RPBE//r2SCAN+rVV10 run on bare silicon (001) wafer surface, 2×1 reconstructed, reaction SiHCl3(g) → SiCl3* + H* (dissociative adsorption) at the two atoms of one dimer (bare Ge and bare Ge), 2.36 nm² supercell (remark: r2SCAN+rVV10 missed its lab check on barriers) finished: activation energy from the adsorbed state = 0.63 eV, apparent activation energy (TS relative to the separated reactants) = 0.83 eV, ΔE‡_rev = 1.68 eV, max(Ej − Ei) over all states i and later states j of the reaction path = 0.83 eV
r²SCAN run on Ni3Si [Pm-3m], N trapped at a vacancy of Ni, N next to 5 Ni, including the vacancy's formation, N taken from NH3 with release of H2, removed Ni referred to the pure element (remark: not checked against measurements) finished: solution energy E_sol excluding zero-point energy = 3.67 eV, solution energy E_sol including zero-point energy = 3.27 eV